Simulation summary

HSE06 run on TiNi5 in Cmmm, orthorhombic (remark: doubtful: it includes the strain energy of another functional's geometry) finished: formation energy = -0.17 eV/atom
HSEsol run on Mg6CdAl in P4/mmm, tetragonal finished: density of states within about 0.2 eV of the Fermi level = 0.351 states/eV per atom
r2SCAN run on ScTaCoZn in P4mm, tetragonal (remark: doubtful: the cells may be in different spin or electronic states, so their differences needn't come from the stated change) finished: volume = 15.8 Å³/atom
r2SCAN run on La2Sc2HfZrPt4 in C222, orthorhombic, +2.25% [100]/[001] shear strain finished: mean distance to the nearest neighbour = 2.830 Å, shortest distance from Pt to its first shell of neighbours = 2.661 Å, longest distance from Pt to its first shell of neighbours = 2.722 Å
TASK run on MgPb3S3Se in R3m, +4.5% biaxial strain in the (0001) plane finished: median energy of the optical transitions = 4.420 eV
PBEsol run on Zr3S in P6_322, hexagonal finished: formation energy = -0.84 eV/atom
r2SCAN run on Ti3Ru2Ir in I4/mmm, -1.2% biaxial strain in the (001) plane finished: density of states within about 0.4 eV of the Fermi level = 0.785 states/eV per atom, energy relative to the unstrained cell = 5.493 meV/atom, mean in-plane stress, positive in tension = -4.594 GPa
HSE06 run on beta-silver aluminium oxide, under uniaxial strain of +1% in the [010] direction finished: calculated smallest direct gap = 2.667 eV, median energy of the optical transitions = 10.02 eV
LDA run on NbPt4Se8Te2 in P3m1, at 2 GPa finished: density of states within about 0.4 eV of the Fermi level = 0.376 states/eV per atom
HSE06 run on Sr3SiS in Pm-3m, cubic finished: calculated smallest direct gap = 0.444 eV
PBEsol run on Sr3Au6Zn3AlGa2 in F222, -1.5% biaxial strain in the (010) plane, other dimensions held finished: density of states within about 0.4 eV of the Fermi level = 0.452 states/eV per atom, energy relative to the unstrained cell = 4.980 meV/atom, mean in-plane stress, positive in tension = -2.446 GPa
mTASK run on TeSe3O in P1, triclinic, under uniaxial strain of +4.5% in the [010] direction finished: hole mass (harmonic mean over directions) = 0.847 m_e
SCAN run on TaRhAuZn in I-4m2 (remark: doubtful: it includes the strain energy of another functional's geometry) finished: formation energy = -0.29 eV/atom
r2SCAN run on Ta3Sb4 in I4/mmm, tetragonal finished: density of states within about 0.2 eV of the Fermi level = 0.425 states/eV per atom
mBEEF run on RhPdIn2 in Pm-3m, cubic (remark: doubtful: it includes the strain energy of another functional's geometry) finished: formation energy = -0.50 eV/atom
PET-MAD-S 1.6 (machine-learned potential) run on Na2LaBiSe4 in P2/m finished: bulk modulus = 35 GPa
HSE06 run on AgCu4Sn in F-43m, cubic finished: calculated band gap = 0.00 eV
PBEsol run on CsZn2I5 in C2, monoclinic finished: elastic Debye temperature = 92.33 K
PET-OMAD-S (machine-learned potential) run on In3AlSb3P in P3m1, trigonal finished: elastic constant C44 = 19.54 GPa, Poisson's ratio (Hill average) = 0.298, Vickers hardness (empirical estimate) = 3.335 GPa, longitudinal speed of sound in a polycrystal = 3.850 km/s, transverse speed of sound in a polycrystal = 2.064 km/s, elastic Debye temperature = 219.1 K
PBEsol run on MnRuPtGa in R3m, rhombohedral finished: formation energy = -0.33 eV/atom
r2SCAN run on silicon(IV) oxide in I4_1/amd, tetragonal, under uniaxial strain of -0.5% in the [100] direction finished: lowest optical phonon at the zone centre (negative if imaginary) = -36.77 cm⁻¹, mean electronic relative permittivity = 1.819, long-wavelength refractive index (mean over directions) = 1.349; vs measured: unstrained SiO2 (phase not stated): electronic permittivity = 2.3 (square of refractive index); unstrained SiO2 (quartz, P3121): refractive index = 1.553 (at 589.3 nm, 293 K)
BLYP run on BaLaBiZrO6 in R3, rhombohedral finished: volume = 18.1 Å³/atom
PET-OMat-S (machine-learned potential) run on FeCo2Ni2Pt in Amm2, Amm2 order with 71% unlike pairs finished: energy relative to the Cm order = 9.201 meV/atom
PBEsol run on Lu6TeO12 in R-3, rhombohedral, lattice parameters set to Sc6TeO12 values finished: mean electron effective mass = 0.77 m_e
PBEsol run on Ta6Mo in I4/mmm, tetragonal, at a pressure of 3 GPa finished: density of states within about 0.2 eV of the Fermi level = 1.141 states/eV per atom
rev-vdW-DF2 run on Bi4STe5 in Cm, monoclinic finished: formation energy = -0.25 eV/atom
N12 run on CoPt6Sn in P4/mmm, -1% biaxial strain in the (001) plane finished: net magnetic moment = 0.41 μB/atom
PBEsol run on Ru6Al4CuNi in P3m1, trigonal finished: density of states within about 0.4 eV of the Fermi level = 0.713 states/eV per atom
LAK run on KLaHf2O6 in Fm-3m (remark: doubtful: it includes the strain energy of another functional's geometry) finished: energy relative to the Amm2 structure = 83.70 meV/atom
PET-OMAD-S (machine-learned potential) run on Sc8Au6ZnIn in C2/m, monoclinic finished: volume = 19.1 Å³/atom
r2SCAN run on Pb3Zn2STe4 in R3m, rhombohedral finished: volume = 31.2 Å³/atom
PET-OMat-S (machine-learned potential) run on ZrTa2Fe3 in P4/mmm, tetragonal finished: lowest optical phonon at the zone centre (negative if imaginary) = 67.12 cm⁻¹